| Crystal | Case | Functional | Remark | Hf 4f7/2 BE (vs. E_vac of the adsorbate-free surface, one-point calibration to experiment) [eV] |
|---|---|---|---|---|
| hydroxylated monoclinic HfO2(-111), with 2.3 terminal OH, 2.3 bridging OH and 2.3 H2O per nm² | Hf atom (in C6H19HfN3; bonded to 3 N, and to 3 O of the surface) of reacted Hf(NMe2)4 (split into C6H19HfN3 (with H from the slab, on Hf and O) and C2H7N (with H from the slab, with no bond to the surface)), coverage 0.76 per nm² | HSE06 ΔSCF on r2SCAN+rVV10 geometries | its lab check passed, but had no case like this; its calibration, in a metal, may not carry over; other products may be lower; less sure for a transition metal in a compound | 20.81 |